Calculated properties

[r2SCAN+rVV10] nonpolar o-phase (Pbcn) Hf0.5Zr0.5O2 (111) film with 2 layers of metal ions and vacuum on both sides, hkl relative to a 4.9 Å × 5.7 Å × 5.2 Å cell, alternating Hf and Zr cation planes, unpassivated (remark: not checked against measurements; it may have no barrier to the lower form; only metastable): cation Bader charge averaged over cation layer 1 (layer 1 at the face with the higher vacuum level) = 2.62 e, cation Bader charge averaged over cation layer 2 (layer 1 at the face with the higher vacuum level) = 2.62 e